Simulation summary

Calculations on cubic BaK₃ [#225] with r²SCAN (remark: without LO-TO splitting) yield a top zone-centre optical mode of 80 1/cm.

Calculations on tetragonal Pt₂CoCu₉ [#123] with MACE-MPA-0 (machine-learned potential) (remark: without LO-TO splitting) yield a top zone-centre optical mode of 225 1/cm.